compound, symmetry, case, functional, remark, result
P₂Rh₅Sc₂, "P4/mmm, no. 123", "neutral P vacancy (V_P), 36-atom cell, from the pure elements", r²SCAN+SOC, doubtful: it includes the strain energy of another functional's geometry, formation energy 3.5 eV
Ir₂Sc₄Si, "R3̄m, no. 166", -, vdW-DF-cx, -, calculated band gap 0.0 eV
Ag₂LaZn, "R3̄m, no. 166", -, HSE06, -, density of states within about 0.2 eV of the Fermi level 0.614 states/eV per atom; mean Fermi velocity 5.578 10⁵ m/s
Ag₆Au₅Ga, -, "(001)-oriented film, about 12 Å thick ({110} on the underlying tetragonal axes), with Li for the outermost Ag", r²SCAN, doubtful, density of states within about 0.2 eV of the Fermi level 0.277 states/eV per atom